First-principles data

Task: estimate the PW91 result for Zr3CN2 (001) in Immm (film thickness 9.9 Å) (remark: doubtful: it includes the strain energy of another functional's geometry).
Answer: surface formation energy 2.37 J/m2

Task: estimate the PET-MAD-S 1.6+D3(BJ) (machine-learned potential) result for ordered MoS1.25Te0.5Se0.25 in Pm.
Answer: E_form -0.80 eV per atom

Q: What does LAK give for α-plumbous fluoride (010) in Pnma (film thickness 5.8 Å) (remark: doubtful: it includes the strain energy of another functional's geometry)?
A: The surface formation energy is 0.46 J/m2.

Task: estimate the rSCAN result for HfNiSi in F-43m.
Answer: average electron effective mass 0.64 m₀

Q: What does r²SCAN+D3(BJ)-ATM give for a neutral missing oxygen atom (next to 2 Sc and 1 Ta) in wolframite-type scandium orthotantalate (24 atoms per supercell)?
A: The computed largest eigenvalue gap in the neighborhood of the Fermi level is 3.049 eV and the computed energy separation between the highest filled and lowest empty states is 1.223 eV.

Q: What does PBE give for SrMn2As2 (11-20) in P-3m1 (film thickness 5.9 Å) (remark: not the ground state; doubtful: it includes the strain energy of another functional's geometry)?
A: The surface formation energy is 0.66 J/m2.

Task: estimate the PBEsol result for germanium substituting for silicon in tetragonal tungsten silicide (1 in every 18 substituted).
Answer: average DOS within approximately ±0.4 eV of the Fermi level 0.133 states/eV per atom

Q: What does PBEsol give for ordered W0.5Mo0.5N in Pmm2?
A: The average DOS within approximately ±0.4 eV of the Fermi level is 0.535 states/eV per atom.